crystal; symmetry; method; B quadrupolar coupling constant C_Q (absolute value) [MHz]; highest nuclear quadrupole resonance frequency of boron [MHz]
hexagonal DyRu3B2; P6/mmm; r2SCAN; 0.166; 0.083